DFT results

Task: estimate the DFT (PBEsol) result for a Pt_Rh center in Cu3RhZr4 (space group R-3m) (1 out of 4).
Answer: substitution energy -0.43 eV

Task: estimate the HSE06 hybrid DFT result for a Ta_Hf center (15-fold site) in Ni12Hf2P7 (space group P-6) (1 out of 4).
Answer: substitution energy 1.35 eV

Q: What does r2SCAN meta-GGA give for a Ta_Sc center in AgPt2Sc (space group I4/mmm) (1 out of 8)?
A: The substitution energy is 1.44 eV.

Q: What does SCAN give for an In_Hg center in wurtz-stannite HgCu2SiS4 (1 out of 4) (remark: doubtful: it includes the strain energy of another functional's geometry)?
A: The substitution energy is -0.04 eV.

Q: What does r2SCAN+SOC give for Ta substituting for Ti in Hf3Ti2C5 (space group C2/m) (1 in 6) (remark: doubtful: it includes the strain energy of another functional's geometry)?
A: The substitution energy is -0.11 eV.

Task: estimate the BEEF-vdW result for a Zr_Ti center (site 1 of 2) in RhTi3 (space group Cmcm) (1 out of 24) (remark: doubtful: it includes the strain energy of another functional's geometry).
Answer: substitution energy 0.53 eV

Task: estimate the DFT (PBEsol) result for an In_Ru center in NiCo2Ru (space group P-6m2) (1 out of 9).
Answer: substitution energy 1.01 eV

Q: What does HSE06 hybrid DFT give for a Ba_K center in K2B2S7 (space group P-1) (1 out of 8)?
A: The substitution energy is -0.85 eV.

Q: What does HSE06 hybrid DFT give for a Se_I center in a sheet of TlCaTeI (1 out of 9)?
A: The substitution energy is 1.83 eV.

Q: What does r2SCAN meta-GGA give for Cd substituting for Al in HfGaAl2 (space group I4/mmm) (1 in 18)?
A: The substitution energy is 1.03 eV.

Task: estimate the rev-vdW-DF2 result for a Cl_Te center in 1T-SiTe2 (space group P-3m1) (1 out of 18).
Answer: substitution energy -1.27 eV

Task: estimate the BEEF-vdW result for Cd substituting for Ta in C15 TaV2 (space group Fd-3m) (1 in 8).
Answer: substitution energy 1.67 eV

Q: What does DFT (PBEsol) give for As substituting for S in a sheet of Re2SSeTe2 (1 in 6) (remark: doubtful: the cell isn't fully relaxed)?
A: The substitution energy is 1.40 eV.

Q: What does vdW-DF2 give for a Ge_Sn center in SnIn2AgAu2 (space group P-4m2) (1 out of 4) (remark: doubtful: it includes the strain energy of another functional's geometry)?
A: The substitution energy is 0.33 eV.

Q: What does DFT (PBEsol) give for a Se_As center in In4P3As (space group Pmm2) (1 out of 4)?
A: The substitution energy is 0.15 eV.

Q: What does SCAN+rVV10 give for Bi substituting for Sn (site 2 of 3) in CaNb6Sn6 (space group P6/mmm) (1 in 18) (remark: doubtful: it includes the strain energy of another functional's geometry)?
A: The substitution energy is 0.34 eV.

Q: What does HSE06 hybrid DFT give for a Hf_Zr center in Al5CuZr2 (space group Pbam) (1 out of 8)?
A: The substitution energy is 0.42 eV.

Task: estimate the r2SCAN meta-GGA result for a Bi_Mo center in GaMo2C MAX phase (space group P6_3/mmc) (1 out of 16).
Answer: substitution energy 4.50 eV

Task: estimate the rMS-RPBEl result for a Ti_Cr center (next to 8 Cr) in Cr4V3 (space group R-3) (1 out of 16) (remark: doubtful: it includes the strain energy of another functional's geometry).
Answer: substitution energy 0.44 eV

Q: What does PET-OMAD-S+D3(BJ) (machine-learned potential) give for Sr substituting for K in Rb3KAg2Sb2 (space group Pm) (1 in 4)?
A: The substitution energy is -0.46 eV.

Q: What does DFT (PBEsol) give for a Bi_S center in Pb7S2Se5 (space group C2/m) (1 out of 6)?
A: The substitution energy is 2.21 eV.

Q: What does PET-OMat-S (machine-learned potential) give for a Ga_Ge center in Cu3LaGe2 (space group P6_3/mmc) (1 out of 12)?
A: The substitution energy is 0.09 eV.

Q: What does PET-OMat-S (machine-learned potential) give for Ag substituting for Ti in Ruddlesden–Popper Sr3Ti2O7 (space group I4/mmm) (1 in 8)?
A: The substitution energy is 10.85 eV.

Task: estimate the r2SCAN meta-GGA result for Al substituting for Co in CdCo2F6 (space group P-31m) (1 in 6).
Answer: substitution energy -3.94 eV

Q: What does DFT (PBEsol) give for La substituting for Ca (next to 1 Ca, 12 Pt and 3 Sr) in SrCa3Pt8 (space group Cm) (1 in 9)?
A: The substitution energy is -0.51 eV.

Q: What does r2SCAN+rVV10 give for a Bi_Ta center (next to 4 N and 2 O) in gamma-TaNO (1 out of 16)?
A: The substitution energy is 7.59 eV.

Task: estimate the r2SCAN meta-GGA result for a La_Y center in a sheet of YI3 (1 out of 8).
Answer: substitution energy -0.35 eV

Q: What does r2SCAN meta-GGA give for a Se_Sb center (next to 1 Ga and 3 In) in AlGa4In2Sb7 (space group Imm2) (1 out of 14) (remark: doubtful)?
A: The substitution energy is -0.18 eV.

Q: What does DFT-LDA give for an As_Se center in Zn4S3Se (space group P6_3mc) (1 out of 6) (remark: doubtful: it includes the strain energy of another functional's geometry)?
A: The substitution energy is 1.93 eV.

Q: What does r2SCAN meta-GGA give for W substituting for Zr in YSc2ZrSb2 (space group I4mm) (1 in 5)?
A: The substitution energy is 3.27 eV.

Q: What does r2SCAN meta-GGA give for a Be_Cu center in stannite SnCdCu2Se4 (space group I-42m) (1 out of 10)?
A: The substitution energy is -0.16 eV.

Task: estimate the DFT (PBEsol) result for a Nb_Se center in Li4SeO5 (space group C2/c) (1 out of 4).
Answer: substitution energy -5.21 eV